Computed values

According to r²SCAN on HSE06 geometries, the titanium–fluorine complex (Ti_{Hf}–F_{O}) in baddeleyite-type HfO2 (charge -1, spin 1, on the O site with 3 Hf at a mean 2.08 Å, about C1 symmetry, nucleus: Hf with 7 O at 2.07 to 2.27 Å, 3.31 Å from the atom with the most spin) has a N↑ − N↓ in the atom's Voronoi cell of 0.017 electrons.